Computed values

Q: What does PBEsol give for the band of the O-H stretch of weakly hydrogen-bonded OH bonded to Si (4 modes per cell) at the reacting site before the step O-MoOCl3* + H → O-MoOCl2* + HCl (earlier: MoOCl4 binds at O-H and loses Cl as HCl) on (101) surface of α-cristobalite SiO₂ with 4.9 Q³ silanols/nm² (1.6 nm² per periodic cell) (remark: not checked against measurements; rough, from few k-points)?
A: The in-plane IR intensity per cell (x + y) is 1100 km/mol.